{"formula": "AlLiP₂S₆", "sg": "C2/c", "case": "T = 300 K", "xc": "r²SCAN+rVV10", "lattice thermal conductivity within one 100 nm grain (a) [W/(m K)]": 4.1, "lattice thermal conductivity within one 100 nm grain (b) [W/(m K)]": 4.3, "lattice thermal conductivity within one 100 nm grain (c) [W/(m K)]": 0.82}
{"formula": "Na₂Si₂S₅", "sg": "Cmcm", "case": "T = 300 K", "xc": "r2SCAN", "lattice thermal conductivity within one 100 nm grain (a) [W/(m K)]": 0.42, "lattice thermal conductivity within one 100 nm grain (b) [W/(m K)]": 0.50, "lattice thermal conductivity within one 100 nm grain (c) [W/(m K)]": 0.68}
{"formula": "RuOF3", "sg": "P212121", "case": "at 600 K", "xc": "r2SCAN", "lattice thermal conductivity within one 100 nm grain (a) [W/(m K)]": 1.3, "lattice thermal conductivity within one 100 nm grain (b) [W/(m K)]": 2.5, "lattice thermal conductivity within one 100 nm grain (c) [W/(m K)]": 1.5}
{"formula": "AlPt₂Zr₂Sb", "sg": "I-42d", "case": "T = 600 K", "xc": "r2SCAN", "lattice thermal conductivity within one 100 nm grain (a) [W/(m K)]": 3.8, "lattice thermal conductivity within one 100 nm grain (b) [W/(m K)]": 3.8, "lattice thermal conductivity within one 100 nm grain (c) [W/(m K)]": 3.7}
{"formula": "CaMg2As2", "sg": "P-3m1", "case": "at 600 K", "xc": "r2SCAN", "lattice thermal conductivity within one 100 nm grain (a) [W/(m K)]": 2.8, "lattice thermal conductivity within one 100 nm grain (b) [W/(m K)]": 2.8, "lattice thermal conductivity within one 100 nm grain (c) [W/(m K)]": 2.2}
{"formula": "GaNiDy₃Se₇", "sg": "P6₃", "case": "T = 300 K", "xc": "r2SCAN", "lattice thermal conductivity within one 100 nm grain (a) [W/(m K)]": 0.67, "lattice thermal conductivity within one 100 nm grain (b) [W/(m K)]": 0.67, "lattice thermal conductivity within one 100 nm grain (c) [W/(m K)]": 0.97}
{"formula": "SrSi₆N₈", "sg": "Imm2", "case": "T = 600 K", "xc": "r2SCAN", "lattice thermal conductivity within one 100 nm grain (a) [W/(m K)]": 5.6, "lattice thermal conductivity within one 100 nm grain (b) [W/(m K)]": 4.6, "lattice thermal conductivity within one 100 nm grain (c) [W/(m K)]": 7.6}
{"formula": "AlScLa₂S₆", "sg": "P2₁/c", "case": "T = 600 K", "xc": "r2SCAN", "lattice thermal conductivity within one 100 nm grain (a) [W/(m K)]": 1.1, "lattice thermal conductivity within one 100 nm grain (b) [W/(m K)]": 1.1, "lattice thermal conductivity within one 100 nm grain (c) [W/(m K)]": 1.3}
{"formula": "BaMn2V2O8", "sg": "I41/acd", "case": "at 600 K", "xc": "r²SCAN+U", "lattice thermal conductivity within one 100 nm grain (a) [W/(m K)]": 1.1, "lattice thermal conductivity within one 100 nm grain (b) [W/(m K)]": 1.1, "lattice thermal conductivity within one 100 nm grain (c) [W/(m K)]": 1.5}
{"formula": "ordered Sr₀.₅Ca₀.₅F₂", "sg": "P4/mmm", "case": "T = 600 K", "xc": "r2SCAN", "lattice thermal conductivity within one 100 nm grain (a) [W/(m K)]": 2.6, "lattice thermal conductivity within one 100 nm grain (b) [W/(m K)]": 2.6, "lattice thermal conductivity within one 100 nm grain (c) [W/(m K)]": 2.1}
{"formula": "InMnBiO₆", "sg": "P-31c", "case": "T = 600 K", "xc": "r²SCAN+U", "lattice thermal conductivity within one 100 nm grain (a) [W/(m K)]": 3.3, "lattice thermal conductivity within one 100 nm grain (b) [W/(m K)]": 3.3, "lattice thermal conductivity within one 100 nm grain (c) [W/(m K)]": 3.5}
{"formula": "Re₂Ba₆ON₆", "sg": "R-3", "case": "T = 300 K", "xc": "r2SCAN", "remark": "metallic, and in good metals electrons carry most of the heat; the lattice part leaves out scattering by electrons, so may be too high", "lattice thermal conductivity within one 100 nm grain (a) [W/(m K)]": 1.3, "lattice thermal conductivity within one 100 nm grain (b) [W/(m K)]": 1.3, "lattice thermal conductivity within one 100 nm grain (c) [W/(m K)]": 0.91}
{"formula": "Zr₃Gd₄O₁₂", "sg": "P1", "case": "T = 300 K", "xc": "r2SCAN", "lattice thermal conductivity within one 100 nm grain (a) [W/(m K)]": 2.0, "lattice thermal conductivity within one 100 nm grain (b) [W/(m K)]": 1.8, "lattice thermal conductivity within one 100 nm grain (c) [W/(m K)]": 1.6}
{"formula": "FeOCl", "sg": "Pmmn", "case": "at 300 K", "xc": "r²SCAN+U+rVV10", "lattice thermal conductivity within one 100 nm grain (a) [W/(m K)]": 9.0, "lattice thermal conductivity within one 100 nm grain (b) [W/(m K)]": 7.7, "lattice thermal conductivity within one 100 nm grain (c) [W/(m K)]": 0.66}
{"formula": "TiZr₂Ba₃O₉", "sg": "P-3m1", "case": "T = 300 K", "xc": "r2SCAN", "lattice thermal conductivity within one 100 nm grain (a) [W/(m K)]": 4.4, "lattice thermal conductivity within one 100 nm grain (b) [W/(m K)]": 4.4, "lattice thermal conductivity within one 100 nm grain (c) [W/(m K)]": 4.3}
{"formula": "SnMn₂S₆", "sg": "C2/m", "case": "T = 300 K", "xc": "r²SCAN+rVV10", "lattice thermal conductivity within one 100 nm grain (a) [W/(m K)]": 2.4, "lattice thermal conductivity within one 100 nm grain (b) [W/(m K)]": 15, "lattice thermal conductivity within one 100 nm grain (c) [W/(m K)]": 4.3}
{"formula": "SnVO4", "sg": "Cmmm", "case": "at 600 K", "xc": "r²SCAN+U", "lattice thermal conductivity within one 100 nm grain (a) [W/(m K)]": 8.0, "lattice thermal conductivity within one 100 nm grain (b) [W/(m K)]": 5.3, "lattice thermal conductivity within one 100 nm grain (c) [W/(m K)]": 10}
{"formula": "KLaGeS4", "sg": "P21", "case": "at 300 K", "xc": "r²SCAN+rVV10", "lattice thermal conductivity within one 100 nm grain (a) [W/(m K)]": 0.83, "lattice thermal conductivity within one 100 nm grain (b) [W/(m K)]": 0.80, "lattice thermal conductivity within one 100 nm grain (c) [W/(m K)]": 0.46}
{"formula": "zinc hydroxyphosphate", "sg": "P-1", "case": "T = 300 K", "xc": "r2SCAN", "lattice thermal conductivity within one 100 nm grain (a) [W/(m K)]": 2.4, "lattice thermal conductivity within one 100 nm grain (b) [W/(m K)]": 2.8, "lattice thermal conductivity within one 100 nm grain (c) [W/(m K)]": 2.1}
{"formula": "BaLa2In2O7", "sg": "P42/mnm", "case": "at 300 K", "xc": "r2SCAN", "lattice thermal conductivity within one 100 nm grain (a) [W/(m K)]": 2.0, "lattice thermal conductivity within one 100 nm grain (b) [W/(m K)]": 2.0, "lattice thermal conductivity within one 100 nm grain (c) [W/(m K)]": 1.6}
{"formula": "AgYBaSe₂S", "sg": "Cmcm", "case": "T = 600 K", "xc": "r²SCAN+rVV10", "lattice thermal conductivity within one 100 nm grain (a) [W/(m K)]": 1.3, "lattice thermal conductivity within one 100 nm grain (b) [W/(m K)]": 0.70, "lattice thermal conductivity within one 100 nm grain (c) [W/(m K)]": 1.1}
{"formula": "In₂MnSeS₃", "sg": "P1", "case": "T = 300 K", "xc": "r²SCAN+rVV10", "lattice thermal conductivity within one 100 nm grain (a) [W/(m K)]": 2.3, "lattice thermal conductivity within one 100 nm grain (b) [W/(m K)]": 2.5, "lattice thermal conductivity within one 100 nm grain (c) [W/(m K)]": 3.2}
{"formula": "Zn₂SiO₅", "sg": "Imm2", "case": "T = 600 K", "xc": "r2SCAN", "lattice thermal conductivity within one 100 nm grain (a) [W/(m K)]": 1.5, "lattice thermal conductivity within one 100 nm grain (b) [W/(m K)]": 1.7, "lattice thermal conductivity within one 100 nm grain (c) [W/(m K)]": 1.5}
{"formula": "LiNdGeO4", "sg": "Pbcn", "case": "at 300 K", "xc": "r2SCAN", "lattice thermal conductivity within one 100 nm grain (a) [W/(m K)]": 3.7, "lattice thermal conductivity within one 100 nm grain (b) [W/(m K)]": 2.8, "lattice thermal conductivity within one 100 nm grain (c) [W/(m K)]": 3.3}